Simulation summary

Crystal	Symmetry	Functional	K_0 [GPa]
B2 ScCu	#221	DFT (PBEsol)	99